DFT results

With r²SCAN+rVV10, we obtain for the (10-17) surface of rhombohedral La4O4N (space group R-3m) a γ_surf of 0.9 J/m^2. With DFT-r2SCAN, we obtain for the (001) surface of KMg12O10F5 (space group P4/mmm) (another cut) a γ_surf of 0.9 J/m^2.